Task: estimate the HSE result for LiCu2BiS4 in #121 (-0.75% biaxial strain in the (001) plane) (remark: without LO-TO splitting).
Answer: highest zone-center phonon 390 cm-1